First-principles data

formula  symmetry  experiment  functional  enthalpy of formation [eV atom⁻¹]
Al1 Ga1 Ge6 Pt8  Pm  -  r²SCAN  -0.59
gallium arsenide (GaAs)  Pnma  GaAs (F-43m): formation enthalpy -17 kcal/mol (298 K)  vdW-DF3-opt2  -0.14